1. Zr-Ta-Rh compound Zr2TaRh [No. 123], (110) slab, 7.0 Å thin film: LDA (remark: doubtful: it includes the strain energy of another functional's geometry) surface energy 2.37 J/m²
2. Ba2CaAg2S4 (barium calcium silver sulfide) [No. 12], (010) slab, 4.0 Å thin film: MACE-MPA-0 (machine-learned potential) surface energy 0.40 J/m²
3. Y7Pd2Se2 [Imm2], (010) surface, 7.6 Å film: r2SCAN surface energy 1.42 J/m²
4. La-Ni-Au compound La2Ni2Au [No. 65], (100) slab, 7.8 Å thin film: r2SCAN surface energy 1.20 J/m²
5. AuCoO2 (gold cobalt oxide) [No. 166], (11-20) slab, 4.3 Å thin film: PET-OMat-S (machine-learned potential) surface energy 1.03 J/m²
6. Rb2CuVS4 (rubidium copper vanadium sulfide) [No. 70], (010) slab, 9.9 Å thin film: MACE-MPA-0 (machine-learned potential) surface energy 0.25 J/m²
7. Pt2NiSi4 (platinum nickel silicide) [No. 166], (11-20) slab, 9.4 Å thin film: r2SCAN+rVV10 surface energy 1.64 J/m²
8. VPd6Cu5 [Cmmm], (010) surface, 17.5 Å film: HSE06 (remark: doubtful: it includes the strain energy of another functional's geometry) surface energy 1.38 J/m²
9. V-Ru-Ga compound V2Ru2Ga [No. 63], (110) slab, 5.9 Å thin film: PBEsol surface energy 2.93 J/m²
10. AsCa2H [No. 129], (100) slab, 4.4 Å thin film: r2SCAN surface energy 0.54 J/m²
11. Cl2Cs2F2Pb [No. 139], (100) slab, 7.3 Å thin film: r2SCAN surface energy 0.23 J/m²
12. AuCrTe2 (gold chromium telluride) [No. 166], (11-20) slab, 5.9 Å thin film: PET-OMat-S (machine-learned potential) surface energy 0.41 J/m²
13. SnS (tin sulfide) [No. 129], (001) slab, 11.5 Å thin film: HSE06 (remark: doubtful: it includes the strain energy of another functional's geometry) surface energy -0.09 J/m²
14. Mn-Ni compound MnNi5 [No. 189], (10-10) slab, 11.1 Å thin film: MEAM (force field) surface energy 1.87 J/m²
15. ordered Cs0.2Rb0.8Br [No. 71], (001) slab, 12.2 Å thin film: PBEsol surface energy 0.21 J/m²
16. MgBeCd2Te4 [Cm], (010) surface, 6.6 Å film: PET-OMat-S (machine-learned potential) surface energy 0.23 J/m²
17. H3NaO3Zn [No. 106], (110) slab, 7.6 Å thin film: PBEsol surface energy 0.71 J/m²
18. Fe2Pt3Ni [P4/mmm], (101) surface, 10.4 Å film: SevenNet-l3i5 (machine-learned potential) surface energy 1.69 J/m²
19. CuInS2 (copper indium sulfide) [No. 62], (100) slab, 12.8 Å thin film: PET-OMAD-S (machine-learned potential) surface energy 0.37 J/m²
20. TiIr3 [P63/mmc], (10-11) surface, 9.6 Å film: LDA (remark: doubtful: it includes the strain energy of another functional's geometry) surface energy 3.70 J/m²
21. Mg-La-Zn compound MgLa3Zn4 [No. 166], (10-10) slab, 5.8 Å thin film: PBEsol surface energy 1.01 J/m²
22. Ag3Te (silver telluride) [No. 221], (311) slab, 7.7 Å thin film: PBEsol surface energy 0.44 J/m²
23. FMnO3Sr2 [No. 129], (100) slab, 3.8 Å thin film: r2SCAN (remark: not the ground state) surface energy 0.83 J/m²
24. Ti3MoCo2Si3 (titanium molybdenum cobalt silicide) [No. 38], (010) slab, 5.4 Å thin film: optPBE-vdW (remark: doubtful: it includes the strain energy of another functional's geometry) surface energy 2.62 J/m²